DFT results

Within r²SCAN+rVV10, Y₂TaTe₅ in P1̄, no. 2 (remark: the magnetic order is undecided) is found to have a highest magnetic moment on any atom of 0.39 μ_B, a magnetic polarization J of 0.02 T and a magnitude of the spin polarisation of the Fermi-level density of states of 10 %.
Within HSE06, YMnO₄ in I4₁/amd, no. 141 is found to have a computed band-gap energy of 3.11 eV.
Within AMSET (on r²SCAN's bands), ZnGaAsS in R3m (light: 638, lifetime: 1, gap: HSE06, bands: semilocal) is found to have an electron mobility in the cell of 915.0 cm²/(V s) and a hole mobility (μh) of the cell's absorber of 221.6 cm²/(V s).
Within PBEsol+DMFT at 600 K with a fixed double counting, paramagnetic, TcMn2C in Pnma (double counting: fixed, bands: pbesol, kelvin: 600) is found to have a DMFT bandgap Eg in the PM phase of 0.0 eV, a DMFT mass renormalization of 1.48, an electronic specific heat coefficient γ per formula unit from dynamical mean-field theory of 13.5 mJ/(mol K²), a maximum single-axis long-lived local moment of the paramagnetic phase from DMFT of 0.46 μ_B and a maximum root-mean-square z component of the instantaneous local moment in DMFT of 2.04 μ_B.
Within r²SCAN, the (112) surface of TiNbMn4SnSb in P4/mmm is found to have a work function of 4.28 eV.
Within PBEsol, Ti15MnC8 in R3m is found to have an incompressibility of 144 GPa.
Within r²SCAN, PtSi₂O₆ in P3̄, no. 147 is found to have a ρ of 4.35 g cm⁻³, an energy relative to competing phases of 48 meV atom⁻¹ and a cohesive energy (E_coh) of 5.74 eV/atom.
Within r²SCAN+U, NbMoO₄ in Cmmm, no. 65 is found to have an E_f of -2.58 eV/atom.
Within r²SCAN, Fe₅ZnN₂ in Cmmm, no. 65 is found to have a G-modulus of 84 GPa and a modulus of elasticity in tension of 219 GPa.
Within r²SCAN, TaFeSi in Pnma, no. 62 (NM calculation) is found to have a G-modulus of 139 GPa and a modulus of elasticity in tension of 352 GPa.
Within r²SCAN, FeSi-type RuGe is found to have an E_f of -0.26 eV/atom.
CoAl₂Si in C2/m, no. 12 was studied in r²SCAN, where its ρ equals 4.27 g cm⁻³, its energy relative to competing phases equals 76 meV atom⁻¹, its cohesive energy (E_coh) equals 4.42 eV/atom and its N(EF) equals 0.29 per eV per atom.